When a neutral indium-on-zinc antisite (site 3 of 3) in Zn12In (space group C2/m, No. 12) (cell size N_atoms = 26) is calculated with DFT (r2SCAN), the avg. 1NN radial relaxation around the defect (+ outward, − inward) is 0.070 Å and the largest displacement magnitude among host-lattice atoms is 0.598 Å.
When NbTi2Si3C6 (space group P3m1, No. 156) is calculated with DFT (r2SCAN), the lattice parameter a is 3.201 Å and the cell length c is 16.13 Å.